Computed values

monoclinic Ta$_{7}$BiGa$_{4}$C$_{4}$ [Cm, No. 8], near configuration | SevenNet-l3i5 (machine-learned potential) | interaction energy of the pair (negative for attraction): -1.207 eV
tetragonal Mn$_{2}$Fe$_{3}$Pt$_{2}$Ni$_{3}$(110) slab [P4mm, No. 99], thickness t = 7.3 Å | r2SCAN (remark: not the ground state) | surface energy: 1.96 J/m²